First-principles data

With r2SCAN meta-GGA, we obtain for a (01-12) slab of rhombohedral AlScCO (space group R-3m, no. 166) an ionization energy of 3.59 eV.
Calculations on a (110) slab of orthorhombic TlNaS3 (space group Cmc21, no. 36) with r2SCAN+rVV10 yield an ionization energy of 4.53 eV.
Calculations on a (103) slab of orthorhombic SrBa2O3 (space group Immm, no. 71) with r2SCAN meta-GGA yield an ionization energy of 3.21 eV.
With r2SCAN meta-GGA, we obtain for the (010) surface of Ca2BiMnO6 (space group Cmc21) an ionization energy of 5.79 eV.
With r2SCAN+rVV10, we obtain for a (001) slab of orthorhombic In2BiSe4I (space group Pnma, no. 62) an ionization energy of 5.73 eV.
Calculations on a (140) slab of orthorhombic CrTlO3 (space group Pnma, no. 62) with r2SCAN meta-GGA yield an ionization energy of 5.10 eV.
With r2SCAN meta-GGA, we obtain for a (010) slab of orthorhombic manganese niobate (space group Pbcn, no. 60) an ionization energy of 5.78 eV.
Calculations on the (11-20) surface of Cd3Se2S (space group P3m1) with r2SCAN+rVV10 yield an ionization energy of 6.03 eV.
In the lab, the (110) surface of InSb (F-43m) shows an ionisation energy of 4.77 eV (single crystal, (110) face, photoelectric threshold). With r2SCAN meta-GGA, we obtain for a (110) slab of indium antimonide an ionization energy of 4.73 eV.
Calculations on a (110) slab of tetragonal calcium carbide (space group I4/mmm, no. 139) with r2SCAN meta-GGA yield an ionization energy of 5.17 eV.
Calculations on a (100) slab of cubic ScTl2KF6 (space group Fm-3m, no. 225) with r2SCAN meta-GGA yield an ionization energy of 7.10 eV.
With r2SCAN meta-GGA, we obtain for a (010) slab of monoclinic RuNdCa2O6 (space group Pc, no. 7) (remark: 4f levels left out) an ionization energy of 5.38 eV.